{"compound": "Na₃AuTe₂", "space_group": "I4₁32", "system": "lattice parameters set to Ag₃AuTe₂ values", "method": "r2SCAN", "CBM effective mass [m_0]": 0.46}
{"compound": "Pb5SnTe6", "space_group": "C2/m", "method": "GFN1-xTB (tight binding)", "bulk elastic modulus [GPa]": 98}
{"compound": "CaSnC2O6", "space_group": "R-3", "system": "+3% biaxial strain in the (0001) plane", "method": "PBEsol", "remark": "doubtful", "harmonic mean of the directional hole effective masses [m_0]": 2.409}
{"compound": "MgIn₂SiN₄", "space_group": "I4̄2m", "system": "biaxially strained by +0.8% in the (001) plane", "method": "r2SCAN", "CBM effective mass [m_0]": 0.20}
{"compound": "ordered Ga₀.₅Sc₀.₅N", "space_group": "P3̄m1", "method": "MACE-MPA-0+D3(BJ) (machine-learned potential)", "average volume per atom [Å³ per atom]": 12}
{"compound": "Ru3PtNi2", "space_group": "Pmma", "system": "on the lattice of Fe3PtNi2", "method": "rev-vdW-DF2", "calculated bandgap [eV]": 0.0}
{"compound": "NiPt₃", "space_group": "Pm3̄m", "system": "lattice parameters set to NiCd₃ values", "method": "LDA (VWN)", "remark": "doubtful", "magnetic moment per atom [μB/atom]": 0.4}
{"compound": "Co3AgAl4", "space_group": "P3m1", "method": "r2SCAN", "magnetic moment per atom [μB/atom]": 0.6}